LAK on r2SCAN geometries gives a Zn atom (neighbours O at 1.93, 1.98, 2.04 and 2.09 Å; nearest metal Ga at 2.99 Å; 2.55 Å from the defect) at interstitial H (charge +1; as a hydroxyl; nearest metals Zn at 2.4 Å, In at 2.5 Å, Zn at 2.6 Å, Ga at 3.3 Å and Ga at 3.7 Å) in amorphous InGaZnO4 of low density (4.75 g/cm³) (remark: such values missed their lab check; a learned potential made the glass) an electric quadrupole interaction constant C_Q(⁶⁷Zn) of -14.9 MHz and a quadrupolar asymmetry parameter η$_Q$ of 0.31.